Q: What does GGA-PBEsol give for tetragonal MnRu (P4/mmm, #123)?
A: The E_f is 0.05 eV atom⁻¹.

Q: What does PET-OMat-S (machine-learned potential) give for orthorhombic NiPdCo2Pt4 (Amm2, #38)?
A: The E_f is -0.03 eV atom⁻¹.

Task: estimate the r²SCAN result for orthorhombic Fe2ScY5O2 (Amm2, #38) (remark: doubtful: it includes the strain energy of another functional's geometry).
Answer: E_f -1.16 eV atom⁻¹

Q: What does PET-MAD-S 1.6 (machine-learned potential) give for cubic AgW2Ta (Fm-3m, #225)?
A: The E_f is 0.72 eV atom⁻¹.

Q: What does r²SCAN give for orthorhombic ZrZnCu2S4 (Pmn2_1, #31)?
A: The E_f is -0.96 eV atom⁻¹.

Q: What does GGA-PBEsol give for tetragonal RhW2Ti3 (I4/mmm, #139) (ordering with I4/mmm symmetry, 56% of pairs unlike)?
A: The E_f is -0.29 eV atom⁻¹.

Task: estimate the MACE-MPA-0 (machine-learned potential) result for tetragonal In2Nb3Ta3 (I4mm, #107).
Answer: E_f 0.02 eV atom⁻¹

Q: What does PET-OMat-S (machine-learned potential) give for monoclinic Cu4AgRu3 (P2/m, #10)?
A: The E_f is 0.32 eV atom⁻¹.

Task: estimate the MS-B86bl result for orthorhombic Sn4PdPtBa2 (Amm2, #38) (remark: doubtful: it includes the strain energy of another functional's geometry).
Answer: E_f -0.78 eV atom⁻¹

Task: estimate the HSE06+D3(BJ) result for trigonal PS2 (P-3m1, #164).
Answer: E_f -0.13 eV atom⁻¹

Q: What does LDA give for hexagonal Ni6PtPd (P-6m2, #187) (ferromagnetic) (remark: doubtful: it includes the strain energy of another functional's geometry)?
A: The E_f is 0.02 eV atom⁻¹.

Q: What does GGA-PBEsol give for MgPt5Al4 (P4/mmm)?
A: The E_f is -0.95 eV atom⁻¹.

Task: estimate the GGA-PBEsol result for monoclinic CuLa4O7 (C2/m, #12).
Answer: E_f -3.07 eV atom⁻¹

Task: estimate the rSCAN result for orthorhombic Al8Cu3Ru (C222, #21) (remark: doubtful: it includes the strain energy of another functional's geometry).
Answer: E_f -0.24 eV atom⁻¹

Task: estimate the rMS-RPBEl result for monoclinic AgPAsN (C2, #5) (ordering with C2 symmetry, 36% of pairs unlike) (remark: doubtful: it includes the strain energy of another functional's geometry).
Answer: E_f 0.23 eV atom⁻¹

Q: What does GGA-PBEsol give for orthorhombic SnCo3Mn2 (Cmmm, #65)?
A: The E_f is -0.01 eV atom⁻¹.

Q: What does rev-vdW-DF2 give for orthorhombic MoW3Si8 (Cmmm, #65) (remark: doubtful: it includes the strain energy of another functional's geometry)?
A: The E_f is -0.32 eV atom⁻¹.

Task: estimate the r²SCAN result for TaMo2Se2Te4 (P3m1) (remark: doubtful: it includes the strain energy of another functional's geometry).
Answer: E_f -0.50 eV atom⁻¹

Q: What does MACE-MPA-0 (machine-learned potential) give for cubic GaPdCr6 (Pm-3, #200)?
A: The E_f is 0.07 eV atom⁻¹.

Task: estimate the GGA-PBEsol result for trigonal FeMgRbCsH6 (P3m1, #156).
Answer: E_f -0.29 eV atom⁻¹

Q: What does r²SCAN give for tetragonal HfBaSe3 (I4/mcm, #140)?
A: The E_f is -1.90 eV atom⁻¹.

Q: What does HSE give for CsMg3ZnBiAs2 (Pmm2)?
A: The E_f is -0.55 eV atom⁻¹.

Q: What does r²SCAN give for tetragonal Cd2CoV (P4/mmm, #123)?
A: The E_f is 0.31 eV atom⁻¹.

Q: What does GGA-PBEsol give for trigonal Li3FrS2 (P-3m1, #164)?
A: The E_f is -0.98 eV atom⁻¹.